Calculated properties

With r2SCAN+rVV10, we obtain for a single S adatom on Cu(100) a distance to the nearest Cu atom (at its lowest site) of 2.26 Å, a height above the clean surface's outermost atom (at its lowest site) of 1.41 Å, a Bader charge (at its lowest site) of -0.71 e and a magnitude of its Hirshfeld spin moment (at its lowest site) of 0.00 μB.